DFT results

Cu1 Ga1 Pt1 (space group P3m1) by r2SCAN meta-GGA -> unscreened Drude plasma frequency ħω_p 7.12 eV, minimum unscreened ħω_p over polarizations 5.24 eV, lowest-energy plasmon 14.63 eV, −ε′/ε″ (633 nm) 0.22, αs (opaque sample) 36 %, visible transmittance T_vis at a film thickness of 10 nm 34 %